{"formula": "Sr2Fe3O8", "sg": "P-1", "xc": "HSE06", "remark": "without scattering by spins", "lattice thermal conductivity along a at 300 K by the Boltzmann equation in HSE06 [W/(m K)]": 3.59, "lattice thermal conductivity along b at 300 K by the Boltzmann equation in HSE06 [W/(m K)]": 3.31, "lattice thermal conductivity along c at 300 K by the Boltzmann equation in HSE06 [W/(m K)]": 2.18, "mean lattice thermal conductivity with one isotope of each element at 300 K by the Boltzmann equation in HSE06 [W/(m K)]": 3.22, "lattice thermal conductivity in its best direction at 300 K by the Boltzmann equation in HSE06 [W/(m K)]": 4.67}
{"formula": "monoclinic GaCrO3", "sg": "C2/c", "xc": "harmonic phonons in HSE06 (as a correction to r2SCAN's, with PBEsol+U's Born charges)", "mean phonon frequency by HSE06 [cm⁻¹]": 419, "zero-point energy by HSE06 [meV per atom]": 77.9, "lowest phonon among the waves that double the cell (negative if imaginary) by HSE06 [cm⁻¹]": 85, "top of the phonon spectrum by HSE06 [cm⁻¹]": 802, "root-mean-square displacement of Ga along one axis at 0 K by HSE06 [Å]": 0.0354, "mean force constant of Ga by HSE06 [N/m]": 366.2}
{"formula": "rhombohedral Lu6MoO12", "xc": "r²SCAN", "density [g/cm³]": 9.18, "energy above competing phases [meV/atom]": 1, "cohesive energy [eV/atom]": 6.99}
{"formula": "tetragonal Er2Ni2In", "sg": "P4/mbm", "xc": "r²SCAN", "spin polarisation of the current, negative for the minority spin [%]": 0.00, "lowest plasma frequency of any direction [eV]": 3.59, "highest plasma frequency of any direction [eV]": 4.53, "resistivity times mean free path [10⁻¹⁶ Ω m²]": 15.8, "resistivity times mean free path, along the best axis [10⁻¹⁶ Ω m²]": 12.7, "resistivity times mean free path, along the worst axis [10⁻¹⁶ Ω m²]": 18.0}
{"formula": "tetragonal LaMn4Al8", "sg": "I4/mmm", "case": "(101) surface", "xc": "r²SCAN", "surface energy [J/m²]": 1.51}
{"formula": "orthorhombic Y2ZrO5", "sg": "Pnma", "xc": "a fit to the RPA's screening (on r2SCAN's bands)", "inverse range of the screening [Å⁻¹]": 1.40}
{"formula": "hexagonal ScMnSi", "sg": "P-62m", "xc": "r²SCAN", "volume [Å³ per atom]": 16.5}
{"formula": "orthorhombic Ta3O7F", "sg": "Cmm2", "xc": "r2SCANh", "static dielectric constant": 50.4}